First-principles data

crystal; space group; theory; remark; energy of formation [eV per atom]; measured
Mg₂CdZn₃O₆; P3m1; DFT-PBE; -; -1.70; -
TiWO₅; I4mm; DFT (LDA); -; -2.69; -
Ba₃W₂O₈; R-3m; DFT-r2SCAN; doubtful: it includes the strain energy of another functional's geometry; -2.62; -
In2BSb3; Imm2; PBE+D3; -; 0.19; -
Sr₃ScMnO₆; C2/c; PBE+U; -; -3.09; -
Pb₄SSeTe₂; C2/m; PET-OMAD-S (machine-learned potential); -; -0.45; -
CaMg7Si4; P-43m; DFT-PBE; -; -0.18; -
Y₂Re₂AlSb; Amm2; RPBE; doubtful: it includes the strain energy of another functional's geometry; -0.21; -
Al₅Co₂MnPtNi; Pm; PET-OMat-S (machine-learned potential); -; -0.60; -
ScGaNb₂O₈; C222; WC; doubtful: it includes the strain energy of another functional's geometry; -2.78; -
Nb2Se5; I4/mmm; DFT-PBE; doubtful: it includes the strain energy of another functional's geometry; -0.29; -
V3NiSi4; R3; DFT-PBEsol; -; -0.50; -
Hf3C2; P63/mmc; DFT-r2SCAN; -; -0.91; -
In₂GaAs₃; I-4m2; PBEsol+D3; -; -0.23; -
MnCoNi₆; P4/mmm; MACE-MPA-0 (machine-learned potential); -; -0.05; -
HfSn₃O₈; Amm2; DFT-PBE; doubtful: it includes the strain energy of another functional's geometry; -2.01; -
Ba₄Al₂TaNbO₁₂; I4/mmm; r2SCAN+rVV10; -; -3.29; -
CaMgTe₂Se₈; I-4; AM05; doubtful: it includes the strain energy of another functional's geometry; -0.28; -
K2NiF4-type Sr₂MnO₄; -; r2SCAN+rVV10; doubtful: it includes the strain energy of another functional's geometry; -2.86; -
MoO₂; Fd-3m; r2SCAN+D3(BJ); -; -1.69; MoO2 (monoclinic, P21/c): formation enthalpy = -590 kJ/mol (298 K)
La₃Ti₂FeO₉; P4/mmm; DFT-PBEsol; -; -3.04; -
TiIrO4; Cmmm; DFT-PBE; -; -1.84; -
ordered MoS₀.₇₅Te₁.₂₅; P3m1; rVV10; -; -0.42; -
NiAuIn; P3m1; revPBE; -; -0.02; -
SrMn₂Sb₂O₇; R32; PBE+U; -; -2.01; -
Be15Nb6Ni8; Fm-3m; DFT-PBE; -; -0.38; -
half-Heusler MgPtSb; F-43m; SevenNet-l3i5 (machine-learned potential); -; -0.72; -
GeWO₅; I4mm; DFT-PBEsol; -; -1.77; -
SrLa₃As₃S; P-6m2; MACE-MPA-0 (machine-learned potential); -; -1.45; -
ordered Mg₀.₅Hg₀.₅O; P3m1; MACE-MPA-0 (machine-learned potential); -; -1.48; -
Sn4SSe7; Pm; PBE+D3(BJ); -; -0.38; -
K₃Ru₂OBr₁₀; I4/mmm; DFT-PBEsol; -; -1.02; -